[r2SCAN+rVV10] CaPo in P63/mmc: volume = 34.5 Å³ per atom
[DFT (r2SCAN)] Gd2MoO6 in C2/c: volume = 13.2 Å³ per atom
[DFT (r2SCAN)] triclinic Si3PON5 in P1, no. 1: volume = 11.5 Å³ per atom
[DFT (r2SCAN)] cubic Al7MgCu24S32 in P-43m, no. 215: volume = 18.0 Å³ per atom
[DFT (r2SCAN)] hexagonal Rh2Si in P-62m, no. 189: volume = 13.5 Å³ per atom
[r2SCAN+rVV10] trigonal HgTe2 in P3_221, no. 154: volume = 32.4 Å³ per atom
[DFT (r2SCAN)] orthorhombic YB2C3 in Cmmm, no. 65: volume = 10.2 Å³ per atom
[DFT (r2SCAN)] Na3IrB in P4/nmm: volume = 25.0 Å³ per atom